First-principles data

| Formula | Symmetry | Theory | Density [g/cm³] | Mean distance to the nearest neighbour [Å] | Lattice constant a [Å] | Lattice constant b [Å] | Lattice constant c [Å] | Β of the conventional cell [°] |
|---|---|---|---|---|---|---|---|---|
| Ge3N8Sn3 | Pm, #6 | DFT (LDA) | 5.907 | 1.897 | 8.127 | 3.230 | 8.266 | 117.3 |